{"compound": "MnV₃O₈", "space_group": "Cm", "system": "at 600 K", "method": "r2SCAN+U", "frequency at 50% cumulative lattice thermal conductivity [cm⁻¹]": 68, "frequency at 90% cumulative lattice thermal conductivity [cm⁻¹]": 290}